Simulation summary

r2SCAN+rVV10 predicts that the band of the rock of CH2 bonded to C and N (mixed with the rock of CH3 bonded to C; 4 modes per cell) at the reacting site after the step Hf(NEtMe)4 → Hf(NEtMe)3* + NEtMe* on clean Si(100)-p(2×2) with buckled dimers (cell area 1.2 nm²) (remark: the product may have lower forms) has a ν̃_harm of the band's lowest-wavenumber component of 787 cm^-1 and an upper end of the band's harmonic frequency range of 797 cm^-1. r2SCAN+rVV10 predicts that the band of the wag of CH2 bonded to C and N (mixed with the umbrella of CH3 bonded to C; 3 modes per cell) at the reacting site after the step O-H* + Hf(NEtMe)4 → O-Hf(NEtMe)3* + HNEtMe on SiO2(101) (α-cristobalite, 4.9 single silanols/nm²) (cell area 1.6 nm²) (remark: such values missed their lab check in r2SCAN+rVV10; the product may have lower forms) has a ν̃_harm of the band's lowest-wavenumber component of 1370 cm^-1 and an upper end of the band's harmonic frequency range of 1380 cm^-1.